Computed values

At the r2SCAN+rVV10 level, wz-ZnO (no applied stress or strain) (remark: this method missed its lab check) shows an ε∞,⊥ of 4.39 and a high-frequency relative permittivity ε∞ along c of 4.45.
According to r2SCAN+rVV10, BH3 adsorbed on bare Si(100), with buckled dimers (p(2×2)) (coverage 0.85 per nm², intact) (remark: partly dissociated, with a bond stretched by over 18%) has a Bader charge on the adsorbate (net, positive for electron loss) of -0.96 e and an adsorption-induced vacuum level shift of 0.07 eV.
According to B2GP-PLYP-D3(BJ)//ωB97X-D3(BJ), the gas-phase dissociative electron attachment e⁻ + BO(OH) → BO⁻ + OH (remark: not checked against measurements) has a 0 K thermochemical limit for the reaction of 3.64 eV.
According to PBEsol, perovskite SrHfO₃ with 2 Sc substituting for Hf and 1 O vacancy per 8 formula units (lowest in energy of the configurations tested, no applied stress, space group Pm, referred to pseudocubic axes a ≤ b ≤ c) (remark: the same calculation in PBEsol on the r2SCAN+rVV10 structure missed its lab check) has a high-frequency dielectric constant along a of 4.36, a high-frequency relative permittivity ε∞ in the b direction of 4.39 and an ε∞ (E ∥ c) of 4.40.
According to HSE06, F on O's site next to a vacancy of O in monoclinic HfO2 (P21/c) (on the O site with 3 Hf neighbours at a mean 2.08 Å and the O site with 3 Hf neighbours at a mean 2.08 Å, net spin 1 μB at charge +2 and 0 μB at charge +1, in a metastable form at charge +1) (remark: the pair isn't bound at some charges; the host also self-traps holes; such values missed their lab check) has an emission linewidth at 0 K for hole capture by the +1 charge state of 0.49 eV.
At the r2SCAN + one-dimensional multiphonon theory with HSE06 coupling level, an oxygen dopant on a phosphorus site in zinc-blende InP (overall spin moment 0 μB when the defect charge is +1, 1 μB when it is 0) (remark: such values missed their lab check badly, and real capture can be far faster) shows a direct multiphonon electron capture cross-section at 300 K, charge state +1 of 2.3e-13 cm².
According to r2SCAN+rVV10, Sr and Ti co-doped wurtzite AlN (8.33% and 8.33% of cation sites, respectively) (zero pressure, one Al₄₀Sr₄Ti₄N₄₈ SQS) has a N effective coordination number of 3.7 and a d_mean(N), bond length of 1.907 Å.
At the optB88-vdW//rev-vdW-DF2 level, the reaction CH2CH* → CH2C* + H* on Ru/Si-terminated CsCl-type RuSi(110) (remark: the same calculation in rev-vdW-DF2 missed its lab check) shows an activation energy from the adsorbed reactant of 0.28 eV.
According to ωB97M-V//r2SCAN+rVV10 with a CCSD(T) cluster correction, the reaction BH3(g) → BH2* + H* (dissociative adsorption) at the two atoms of one dimer (bare Ge and bare Ge) on hydrogen-passivated (2×1) reconstruction of the silicon (001) surface, outside the reaction site (periodic surface cell, 2.36 nm²) (remark: not checked against measurements) has an adsorption energy before reaction, E(adsorbed) − E(separated) of -1.54 eV and an overall reaction energy, from the separated reactants to the product of -1.69 eV.
According to r²SCAN, an additional copper atom in the amorphous La₂Hf₂O₇ matrix (q = +2, ensemble mean over amorphous models, lowest-energy site in each) (remark: a learned potential made the glass) has a net atomic charge of Cu from Bader analysis of 1.08 e and a net spin moment of 1 Bohr magnetons.
According to r²SCAN, slip by 1/2[11̄0] on the (111) plane in cubic AlSb (F4̄3m) (on the shuffle plane, slip plane stretched equibiaxially by 2%) (remark: not checked against measurements) has a γ_usf with in-plane atomic positions held fixed and relaxation along the plane normal of 1053 mJ/m², a position of the unstable stacking fault as a fraction of the slip vector (normal relaxation only) of 0.5 and an ideal shear strength (atoms relaxed only normal to the slip plane) of 8.05 GPa.
At the r2SCAN ΔSCF on r2SCAN+rVV10 geometries level, an S atom (bonded to H and C, and to Al of the surface) of intact adsorbed EtSH on clean α-Al₂O₃(0001) (surface coverage 0.73 nm⁻²) (remark: its lab check passed, but had no case like this) shows a S 2p3/2 binding energy (referenced to the vacuum level of the adsorbate-free surface, calibrated to one measured line) of 169.89 eV.
At the r²SCAN level, an additional tungsten atom in the amorphous TiN matrix (largest interstitial voids as initial sites, relaxed, arithmetic mean over sites) (remark: this method missed its lab check; a learned potential made the glass; the glass settled further at some sites; single hops understate the barrier to diffusion) shows a smallest single-jump activation barrier of 2.21 eV and an E_sol(TS) of the lowest-barrier hop, ref. bulk W of 3.77 eV.
According to PBE0-D3(BJ), the gas-phase reaction AsH2(NiPr2) → AsH2 + NiPr2 has a length of the As-N bond to the dissociating ligand before dissociation of 1.841 Å, a Σ(Wiberg-Mayer bond orders) to the leaving ligand of 0.94, a relaxed force constant of the bond that breaks of 298 N/m, a QTAIM charge of the leaving ligand in the reactant of -0.46 e and an electronic dissociation energy to unrelaxed fragments of 240 kJ mol⁻¹.
At the PBEsol level, the band of the bend of OH bonded to Si (mixed with the Si-O stretch of OH bonded to Si; motion of the slab's own bonds; one mode per cell) at the reacting site after the step O-H* + SiCl4 → O-SiCl3* + HCl on a-SiO₂ terminated by OH at an areal density of 4.1 nm⁻² (supercell cross-section 1.5 nm²) (remark: not checked against measurements; one small patch, and a learned potential made the glass; the product may have lower forms; less sure, as it couples to atoms that were held; rough, from few k-points) shows an IR band intensity per simulation cell (sum over both field directions parallel to the surface) of 26 km/mol.
According to r2SCAN-D4//PBE0-D3(BJ), the gas-phase reaction CuCl(SMe2) → CuCl + Me2S (remark: this method missed its lab check) has a bond dissociation enthalpy (BDE) at 298 K of 197.9 kJ mol⁻¹.
According to PBEsol on r2SCAN+rVV10 geometries, perovskite SrTiO₃ with 2 Nb substituting for Ti and 1 Sr vacancy per 4 formula units (lowest-energy configuration found, zero stress, space group C2, pseudocubic axes with a ≤ b ≤ c) (remark: not checked against measurements) has an a-axis Born effective charge averaged over the Sr atoms of 2.48 e, a mean Born charge of strontium in the b direction of 2.49 e, an average Born effective charge of Sr along the c axis of 2.55 e, an a-axis Born effective charge averaged over the Ti atoms of 7.50 e, a mean Born charge of titanium in the b direction of 7.37 e and an average Born effective charge of Ti along the c axis of 7.00 e.
At the PBEsol on r2SCAN geometries level, sodium interstitial at a coherent twin boundary (CTB) lying on (111) in cubic CdTe (F4̄3m) (ortho-twin, in the +1 charge state) (remark: not checked against measurements) shows a minimum segregation energy over sites in the planar fault, for the side of the polar fault on which the defect has the lower energy, negative if bound to the fault of -0.152 eV.
At the PBE0-D3(BJ)/SMD//B3LYP-D4 level, the Zn(OH)(H₂O)₂-OZn(OH)(H₂O)₂ + H₂PO₄⁻ reaction in water (Zn-O cleavage, cluster model of In, Ga, Zn or Sn oxide, e.g. IGZO, ITO) (extra explicit waters: 3, etchant: 1 M, path: new group binds to the metal first) (remark: this method missed its lab check; includes the metal's uptake of water; the metal may hold too few waters; forms with a further bridge, which can be much lower, were left out) shows a Gibbs energy change ΔG for forming the prereaction complex from the separated reactants at 25 °C of -35.0 kJ mol⁻¹, a G(TS1) − G(separated reactants) for Zn–O formation at 25 °C of -20.6 kJ mol⁻¹, a Gibbs free energy at 25 °C of intermediate Int1 (after the metal binds a new ligand other than water, before bond cleavage) referenced to the infinitely separated reactants of -44.5 kJ mol⁻¹, a G(INT2) − G(separated reactants) at 25 °C (bond intact, new non-aqua ligand on the metal) of -38.3 kJ mol⁻¹, a ΔG‡ for Zn-O bond cleavage via TS3 measured from the separated reactants at 25 °C of -17.3 kJ mol⁻¹ and a G(product complex) − G(separated reactants) at 25 °C of -43.7 kJ mol⁻¹.
At the HSE06 level, tetragonal Pt₅MgAs (P4/mmm) (crystal structure from r2SCAN) shows a ρλ along the a axis at constant λ of 16.3 ×10⁻¹⁶ Ω m², a product of bulk resistivity and electron mean free path for current along c, with constant mean free path of 19.8 ×10⁻¹⁶ Ω m² and a resistivity × mean free path (constant MFP, based on direction-averaged conductivity) of 17.4 ×10⁻¹⁶ Ω m².
According to r2SCAN+rVV10, an O atom (bonded to C) of intact adsorbed CO on bare amorphous InGaZnO4 (coverage 0.86 per nm²) (remark: one small patch, and a learned potential made the glass; a bond of the surface opens) has an oxygen–carbon bond length of 1.20 Å and a height z (z = 0 at the top heavy atom of the adsorbate-free surface) of 1.0 Å.
At the PBE0-D3(BJ)//ωB97X-D3(BJ) level, the gas-phase electron-impact dissociative ionization C₂F + e⁻ → F⁺ + C2 + 2e⁻ (parent molecule: fluoroethynyl radical) (remark: not checked against measurements) shows a 0 K thermochemical limit for the reaction of 22.43 eV.
According to PBE0-D3(BJ)//ωB97X-D3(BJ), the gas-phase dissociative electron attachment e⁻ + TaCl3(OiPr) → TaCl2(OiPr) + Cl⁻ (remark: not checked against measurements) has a 0 K thermochemical limit for the reaction of 0.85 eV.
At the transition-state theory on optB88-vdW//r2SCAN+rVV10 level, the reaction O-H* + Hf(NMe2)4 → O-Hf(NMe2)3* + HNMe2 (Hf(NMe2)4 = tetrakis(dimethylamido)hafnium) at a full inhibitor layer of 3-hexyne (bound by hexyne + H* → C6H11*; 2.7 per nm²), less one molecule per cell, on a-TiO₂ with an OH site density of 4.1 sites/nm² (1.46 nm² supercell, gas pressure 10 Pa) (remark: not checked against measurements; from a constrained structure, not a true saddle; one patch of a glass that a learned potential made; the separated products may be too high; the top may be a constrained point on the way into the layer; with estimated vibrations) shows a log10(net TOF / s⁻¹) at 150 °C, without competing reactions of 3.3, a log10(net TOF / s⁻¹) at 250 °C, without competing reactions of 2.1 and a log10(net TOF / s⁻¹) at 350 °C, without competing reactions of 1.3.